PBEsol predicts that the (111) surface of Li2O (space group Fm-3m) (13.4 Å film) (remark: doubtful: it includes the strain energy of another functional's geometry) has a surface energy of 0.63 J/m2.

PBEsol gives the WMoGeSi3(010) surface (space group Amm2, No. 38) (d_slab = 9.1 Å) a surface energy of 2.33 J/m2.

PET-OMAD-S (machine-learned potential) gives a (11-20) slab of HfTiN2 (hafnium titanium nitride) (space group P-6m2, No. 187) (d_slab = 9.2 Å) a surface energy of 2.62 J/m2.

PBEsol gives the rutile titanium dioxide(110) surface (space group P42/mnm, No. 136) (d_slab = 9.7 Å) (remark: doubtful: it includes the strain energy of another functional's geometry) a surface energy of 0.96 J/m2. Experimentally, TiO2 (rutile, P42/mnm) has a mean surface energy of 2.2 J/m² (anhydrous surface).

LDA predicts that the L10 MgIn(110) surface (d_slab = 9.1 Å) (remark: doubtful: it includes the strain energy of another functional's geometry) has a surface energy of 0.70 J/m2.

r2SCAN predicts that the rutile-type silica(001) surface (d_slab = 9.4 Å) has a surface energy of 2.97 J/m2. As measured, SiO2 (amorphous) has a mean surface energy of 0.259 J/m² (296 K, heat of solution).

PBE predicts that the anti-rutile dititanium nitride(100) surface (d_slab = 7.4 Å) has a surface energy of 2.71 J/m2.

LAK predicts that the (110) surface of Pb2SSe (space group P4mm) (18.4 Å film) (remark: doubtful: it includes the strain energy of another functional's geometry) has a surface energy of 0.20 J/m2.

PBEsol gives a (110) slab of CaGa2C2 (calcium gallium carbide) (space group P2/m, No. 10) (d_slab = 5.1 Å) (remark: doubtful: it includes the strain energy of another functional's geometry) a surface energy of 0.38 J/m2.

PBEsol gives a (10-10) slab of MgCaO2 (magnesium calcium oxide) (space group R-3m, No. 166) (d_slab = 4.6 Å) a surface energy of 1.74 J/m2.

PW91 predicts that a (010) slab of IrPtSi2 (iridium platinum silicide) (space group P21/m, No. 11) (d_slab = 5.3 Å) has a surface energy of 1.91 J/m2.

PET-OMat-S (machine-learned potential) predicts that the intermetallic TiPdZn2(110) surface (space group P4/mmm, No. 123) (d_slab = 6.4 Å) has a surface energy of 1.29 J/m2.